Simulation summary

According to r2SCAN+SOC, MnP-type PtGe (space group Pnma) has a D(E) averaged from about 0.2 eV below to about 0.2 eV above E_F of 0.244 states/eV per atom.
According to r2SCAN, a (001) slab of germanium(II) telluride (space group P4/m) (9.9 Å film) has an electron affinity χ of 4.31 eV. Measurements on GeTe (R3m) find an electron affinity of 4.2 eV (2e+20 carriers per cm³, from Al-Al2O3-GeTe junction, tunnelling).
According to r2SCAN, a neutral Cr vacancy in CrTi2ZrN4 (space group I4/mmm) (32-atom cell) has a D(E) averaged from about 0.4 eV below to about 0.4 eV above E_F of 0.329 states/eV per atom, a spin polarisation near the Fermi level of 7.52 %, a total spin magnetic moment of the cell of 8.615 μB and a largest on-site spin moment of 2.858 μB.
According to PBEsol, the (100) surface of ZrSe2 (space group Pca21) (13.3 Å film) has a surface energy per unit area of 0.85 J m⁻².
At the r2SCAN level, Br substituting for O (site 3 of 4) in NbVO5 (space group Pnma) (1 in 20) (remark: doubtful: the moment doesn't fit the electron count, so bands are partly filled on this k-mesh) shows a total spin magnetic moment of the cell of 0.841 μB and a largest on-site spin moment of 0.122 μB.
According to PBEsol, Ba2GaAsP (space group Pmmn) has a volume per atom of 29.5 Å³ per atom.
According to OFR2, neutral antisite N on the C sublattice (site 1 of 2) in Zr5C4N (space group Immm) (30-atom cell) has a D(E) averaged from about 0.4 eV below to about 0.4 eV above E_F of 0.181 states/eV per atom.
At the HSE06 level, a (110) slab of intermetallic Pt2Ni3 (space group I4/mmm) (5.7 Å film) (remark: doubtful: the cells may be in different spin or electronic states, so their differences needn't come from the stated change) shows a D(E) averaged from about 0.2 eV below to about 0.2 eV above E_F of 0.302 states/eV per atom, a spin polarisation near the Fermi level of -27.58 % and a largest on-site spin moment of 1.320 μB.
At the HSE06 level, the (101) surface of Sr4Mg3 (space group I4/mmm) (8.1 Å film) shows a calculated VBM–CBM gap of 0.00 eV.
According to PET-MAD-S 1.6 (machine-learned potential), a (010) slab of tantalum vanadium tungsten silicide TaVWSi6 (space group Fmm2) (4.0 Å film) has a surface energy per unit area of 1.94 J m⁻².
At the HSE06 level, Te-site As (site 2 of 2) in Ba4SeTe3 (space group Pmmm) (1 in 12) shows a ΔE_sub of 2.52 eV.
At the LDA level, HfTiN2 (space group P-3m1) shows a D(E) averaged from about 0.4 eV below to about 0.4 eV above E_F of 0.363 states/eV per atom.